DFT results

| Compound | Space group | System | Method | Remark | Static permittivity | measured |
|---|---|---|---|---|---|---|
| ScAlP2 | P-4m2 | - | DFT-PBEsol | doubtful | 12.6 | - |
| cubic Ca4SO3 | #221 | - | DFT-PBEsol | - | 104.0 | - |
| cubic ZrPtGe | #216 | - | PW91 | - | 21.6 | - |
| CuAu-ordered GaAlAs2 | P-4m2 | - | PBE+D3 | doubtful | 13.6 | - |
| trigonal YGaN2 | #156 | - | DFT (LDA) | doubtful | 13.8 | - |
| zinc-blende cadmium sulphide | - | (001)-plane biaxial strain: +4.5%, cell clamped out of plane | DFT-PBEsol | doubtful | 11.7 | unstrained CdS (P63mc): static permittivity 9.5 (298 K) |
| tetragonal KInSe2 | #140 | - | DFT-PBEsol | - | 10.2 | - |
| Zn2SSe | P-4m2 | - | DFT-PBEsol | - | 9.7 | - |